Calculated properties

We ran PBE+D3 on BaCaMg4P4 (P2/m) (+3% biaxial strain in the (100) plane, other dimensions held) and found that its direction-averaged hole mass m_h (harmonic mean) is 0.296 m_0.

When TaNbC2 (P4/mmm) is calculated with r2SCAN meta-GGA (remark: doubtful: it includes the strain energy of another functional's geometry), the E_f is -0.72 eV atom⁻¹.

We ran GGA-PBE on a two-dimensional structure of cadmium fluoride (uniaxial strain of +1.6% parallel to the shortest primitive vector) (remark: doubtful) and found that its direction-averaged hole mass m_h (harmonic mean) is 1.980 m_0.

When a two-dimensional structure of InBiSTe2 is calculated with revTPSS, the calculated bandgap energy is 0.65 eV.

When TiSiN2O (Cc) (-1.2% biaxial strain in the (001) plane) is calculated with GGA-PBEsol, the longest Si bond length in the first coordination shell is 1.732 Å and the (001) out-of-plane strain is 0.899 %.

When NiAgSi4 (#123) is calculated with SevenNet-0 (machine-learned potential), the volume is 16.6 Å³/atom.

We ran SevenNet-l3i5 (machine-learned potential) on RbKMg2F6 (Fm-3m) and found that its G_Hill is 41.68 GPa, its modulus of elasticity (Hill average) is 102.9 GPa, its C11 is 115.8 GPa, its C12 is 39.05 GPa, its C44 is 44.05 GPa and its Voigt-Reuss-Hill Poisson ratio ν_VRH is 0.235.

We ran GGA-PBE on a two-dimensional structure of tin diselenide (-1.2% in-plane biaxial strain) and found that its mean nearest-neighbour distance is 2.732 Å, its geometric thickness (center to center of the outermost atoms) is 3.222 Å, its distance from selenium to the closest atom in its first coordination shell is 2.732 Å and its longest Se bond length in the first coordination shell is 2.732 Å.